formula, space group, system, method, remark, result
missing oxygen atom in an amorphous InGaZnO4 network quenched at 270 K/ps, -, "EF at CBM, ½O2 as reference state, 168-atom structure no. 4", HSE06 (relaxed in HSE06), a learned potential made the glass; not checked against measurements, E_f at the most stable site (q = +2) 1.80 eV; E_f at the most stable site (q = 0) 2.53 eV
reaction Co(Me-amd)* → Co(CH3NC(CH3)NCH2)* + H* on Co(0001), -, "Me-amd: N,N'-dimethylacetamidinate", optB88-vdW//rev-vdW-DF2, the same calculation in rev-vdW-DF2 missed its lab check, activation energy (Ea) relative to the adsorbed reactant state 0.67 eV
IrF2 adsorbed on Al/Ir-terminated IrAl(110), -, -, rev-vdW-DF2, -, "shortest Ir(adsorbate)–Ir(surface) bond length 2.60 angstrom; shortest Ir-Al distance (adsorbate Ir, surface Al) 2.87 angstrom; shortest F-Al distance (adsorbate F, surface Al) 1.85 angstrom; intramolecular Ir–F bond length of the adsorbed species 2.02 angstrom"
"SiH3(NMe2) adsorbed on fluorinated monoclinic HfO2(-111), with 18.3 F per nm²", -, "non-dissociative adsorption, θ = 0.76 nm⁻²", RPA@PBEsol//r2SCAN+rVV10, "not checked against measurements; the surface is metastable, as it has a lower form; a bond of the surface opens", "electronic adsorption energy ΔE_ads, exothermic negative -0.87 eV"
Si2N2O, Cmc21, "C on N's site next to a vacancy of N, charge -1, spin 1/2, about C1 symmetry, nucleus: O with 2 Si at 1.62 to 1.64 Å, 1.64 Å from the atom with the most spin", r2SCAN on HSE06 geometries, -, nuclear quadrupole coupling constant of ¹⁷O -5.06 MHz; Voronoi atomic spin population ρ 0.040 electrons
a-InGaZnO (In:Ga:Zn = 3:1:1) with one O atom replaced by N, -, "O site, original bond lengths 1.87 Å (Ga) and 2.18, 2.25, 2.30 Å (In)", HISS, "a learned potential made the glass; not checked against measurements, and a related check on crystals missed; a single hole may be bound too weakly; one site in one model", donor level (+1/0) below Ec 1.43 eV; acceptor level (0/-1) below Ec 1.36 eV; donor level (+1/0) above Ev 1.69 eV; acceptor level (0/-1) above Ev 1.76 eV
the first transition state in the aqueous cleavage of the Ge-O bond of GeCl2(OH)-OGeH3 (a cluster model of GeO2) by acid hydrolysis with H3O⁺, -, "3 further explicit waters, etchant at 1 mol/L, associative path; at this point: Ge-O forms", B3LYP-D4/C-PCM, -, distance between the central Ge and the leaving O 1.744 angstrom; imaginary frequency (absolute value) 48 1/cm; Ge-O distance (forming bond) 2.778 angstrom; forming bond–leaving group bond angle 76 °
"AlHMe2 adsorbed on Si(100)-(2×1), with one Cl on each dimer atom", -, "non-dissociative adsorption, θ = 0.85 nm⁻²", r2SCAN+rVV10, "not checked against measurements; counts from the monomer, though the vapour can be largely dimers; at best metastable, as a reacted form is lower in r2SCAN+rVV10", "electronic adsorption energy ΔE_ads, exothermic negative -0.43 eV"
bare Cu(111), -, "reaction [CH3S]* + Ru(tmm)(CO)3 → [CH3S]Ru(tmm)(CO)2* + CO (Ru(tmm)(CO)3 = tricarbonyl(trimethylenemethane)ruthenium) at a full inhibitor layer of methanethiol (bound by MeSH → CH3S* + ½ H2; 6.1 per nm²), less one molecule per cell,, 1.48 nm² cell, gas at 10 Pa", transition-state theory on rev-vdW-DF2//r2SCAN+rVV10, not checked against measurements; the separated products may be too high; with estimated vibrations, kB T² d ln k_des/dT for the gaseous product at 250 °C 0.79 eV; log10 of the desorption rate constant of the gaseous product in s⁻¹ at 250 °C 6.4
bare (0001)-oriented ruthenium surface, -, "C atom (in CO; bonded to O, and to Ru of the surface; one of 2 alike) of the adsorbed product of the step W(CO)5* → W(CO)4* + CO* (earlier: W(CO)6 dissociates at its bond to CO), at a coverage of 0.99/nm²", r2SCAN ΔSCF on r2SCAN+rVV10 geometries, "its lab check passed, but had no case like this; the product may have lower forms", binding energy Eb of the carbon 1s level with respect to the Fermi energy after calibration to one experimental line 285.56 eV
cation-codoped polar orthorhombic HfO2 containing Al (12.5% of cation sites) and Nb (12.5% of cation sites), -, "at zero stress, single quasirandom Hf24Al4Nb4O64 supercell without domain walls, tensor axes: 1 long axis, 3 along P (P = 0 in fluorite)", LDA, "not checked against measurements; uncertain, as one strain is very soft", piezoelectric strain coefficient d33 -2.2 pm/V; piezoelectric strain coefficient d31 -6.8 pm/V; piezoelectric strain coefficient d32 -1.5 pm/V; piezoelectric strain coefficient d15 -4.6 pm/V; piezoelectric strain coefficient d24 11.3 pm/V
amorphous Al2O3 with 7.2 OH per nm², -, "reaction Mo(CO)6 → Mo(CO)5* + CO at a full inhibitor layer of (dimethylamino)trimethylsilane (bound by SiMe3(NMe2) + H* → SiC3H9* + C2H7N; 2.7 per nm²), 1.11 nm² cell", rev-vdW-DF2//r2SCAN+rVV10, not checked against measurements; one patch of a glass that a learned potential made; the separated products may be too high; the slab has a lower form, ΔEr for non-interacting reactants going to non-interacting products 1.69 eV